DFT results

SevenNet-l3i5 (machine-learned potential) predicts that Al5NiRhRu3 in No. 99 has a bulk modulus of 191 GPa.

DFT (r2SCAN) gives HfTaW2 in No. 225 (lattice fixed to that of TaNbW2) a bulk modulus of 254 GPa.

optB88-vdW predicts that SiO2 (silicon(IV) oxide) in No. 164 has a bulk modulus of 104 GPa. Measurements on SiO2 (phase not stated) find a bulk modulus of 38 GPa (silica).

DFT (r2SCAN) gives Fe3Re5 in No. 65 a bulk modulus of 357 GPa.

DFT (r2SCAN) gives Ag3SSe3V in No. 160 a bulk modulus of 23 GPa.

MACE-MPA-0 (machine-learned potential) gives Ga3Ru5 in No. 65 a bulk modulus of 241 GPa.

EAM (force field) predicts that FeNi9Zr2 in No. 123 has a bulk modulus of 142 GPa.

PET-OMat-S (machine-learned potential) predicts that Hf3PdPtZr3 in No. 146 has a bulk modulus of 121 GPa.

DFT-PBEsol gives Ge2SSe in P4/mmm a bulk modulus of 70 GPa.

DFT-PBEsol gives Al5Cu2IrNi2 in No. 99 a bulk modulus of 168 GPa.

DFT-PBEsol predicts that CoNi2W in No. 139 has a bulk modulus of 286 GPa.

MACE-MPA-0 (machine-learned potential) gives C2Ga2Nb5Ti in No. 38 a bulk modulus of 187 GPa.